{"compound": "subsurface O interstitial in Si/Ti-terminated C54-TiSi₂(131)", "system": "axes a < b < c, the most weakly bound atom of an adsorbed layer of 5.4 O atoms/nm² (4 per cell), with the others left on the surface, most stable site up to 2.15 Å deep", "method": "rev-vdW-DF2", "remark": "metastable, as a structure with another adatom moved lies lower", "perpendicular height of oxygen measured from the outermost atoms of the clean surface [Å]": -0.70, "shortest O–Si distance [Å]": 1.72, "shortest O–Ti distance [Å]": 1.98, "nearest-neighbor O–O distance between this atom and the rest of the layer [Å]": 2.46, "atoms-in-molecules (AIM) charge of oxygen [e]": -1.44}
{"compound": "atomic O on the ferromagnetic Co(0001) surface", "system": "the most weakly bound atom of an adsorbed layer of 4.2 O atoms/nm² (2 per cell), with the others left on the surface, most stable site", "method": "rev-vdW-DF2", "perpendicular height of oxygen measured from the outermost atoms of the clean surface [Å]": 1.20, "shortest O–Co distance [Å]": 1.85, "nearest-neighbor O–O distance between this atom and the rest of the layer [Å]": 4.28, "atoms-in-molecules (AIM) charge of oxygen [e]": -0.87, "change in slab magnetic moment [μB]": 0.0}